Computed values

Calculations on calcium stannate (CaSnO₃) (space group No. 63) with DFT (LDA) yield a theoretical lowest direct band-gap energy E_dir of 2.430 eV. Calculations on a neutral O vacancy (site 1 of 3) in KCr3O8 (space group P-1) (36-atom cell) with DFT-HSE06 yield a theoretical widest band gap in the vicinity of the Fermi level of 2.108 eV, a theoretical energy separation between the highest filled and lowest empty states of 2.108 eV, a total spin moment per cell of 11 μB and a maximum local spin moment of 2.490 μB. With DFT-PBEsol, we obtain for ZnCr₂C (space group No. 166) a formation energy from the elements of -0.06 eV per atom. With DFT-r2SCAN, we obtain for a neutral Sr vacancy defect in SnNiSrGe₂ (space group No. 107) (25 atoms/cell) a mean outward relaxation of the nearest neighbours around the defect of -0.051 Å and a largest host-atom relaxation distance of 0.204 Å. Calculations on the (1 0 0) surface of TaNa₂RbSe₄ (space group No. 121) (7.5 Å thin film) with DFT-HSE06 yield an E_vac − E_CBM of 3.19 eV. Calculations on the (1 1 0) surface of BiAuSr (space group No. 216) (12.5 Å thin film) with PET-OMat-S (machine-learned potential) yield an E_surf of 0.48 J m-2. With rev-vdW-DF2, we obtain for Nb2V2S5Te3 (space group Pm) an optical reflectance for 589 nm light of 39.19 %, a refractive index at a wavelength of 589 nm of 3.731, an extinction coefficient κ (λ = 589 nm) of 1.469, a refractive index at a wavelength of 193 nm of 1.411 and an extinction coefficient κ (λ = 193 nm) of 1.752. Calculations on Al substituting for Ga in Mo2Ga2C (space group P63/mmc) (1 in 16) with DFT-PBEsol yield a substitution energy of 0.04 eV. Calculations on Fe₄Mn (space group No. 69) with DFT-r2SCAN yield a density of states within about 0.2 eV of the Fermi energy of 0.634 states/eV per atom, a degree of spin polarisation around EF of 13.51 % and a maximum local spin moment of 2.526 μB. Calculations on the (101̄1) surface of Ag₂SrTe₂ (space group No. 164) (7.1 Å thin film) with DFT (LDA) (remark: doubtful: it includes the strain energy of another functional's geometry) yield an E_surf of 0.30 J m-2. Calculations on Ga₂Rh₃S₂ (space group No. 166) with PET-OMat-S (machine-learned potential) yield an atomic volume of 16.3 Å^3/atom. Calculations on Co substituting for Pd in SrPd4In (space group F-43m) (1 in 16) with r2SCAN+rVV10 yield a density of states within about 0.4 eV of the Fermi energy of 0.413 states/eV per atom, a degree of spin polarisation around EF of -11.60 %, a total spin moment per cell of 2.444 μB and a maximum local spin moment of 2.061 μB. With DFT-HSE06, we obtain for a neutral Co vacancy defect in Sn₃Co₂La₉ (space group No. 164) (28 atoms/cell) a density of states within about 0.4 eV of the Fermi energy of 0.771 states/eV per atom. Calculations on Pd₃La₃CdLi₂ (space group No. 38) with DFT-PBEsol yield an atomic volume of 22.1 Å^3/atom. With DFT-PBEsol, we obtain for ZnMgO₂ (space group No. 187) an effective mass of electrons of 0.24 m_0. Calculations on the (0 0 1) surface of FeB-type lanthanum monosilicide (space group No. 62) (12.0 Å thin film) with DFT-r2SCAN yield an E_surf of 1.14 J m-2.